DFT results

Within r2SCAN, Y at the Σ13 symmetric tilt grain boundary of bcc Mo with boundary plane (431) and tilt axis [$\bar{1}$11] (solute concentration at the boundary of 1 atom/1.01 nm²) (remark: only its sign was checked against measurements) is found to have a ΔW$_{sep}$ per solute atom (Rice-Wang), as-cleaved solute site, negative for embrittlement of -1.04 eV and a change in work of separation per unit area (solute left in its as-cleaved position) of -0.16 J m-2. Mn substituting for Ti at the (113) twin boundary in C54 TiSi2 (one solute atom per 0.72 nm², with a the shortest axis and c the longest) was studied in RPBE (remark: not checked against measurements; the fracture surfaces are metastable), where its ΔW$_{sep}$ per solute atom (Rice-Wang), as-cleaved solute site, negative for embrittlement equals 0.42 eV.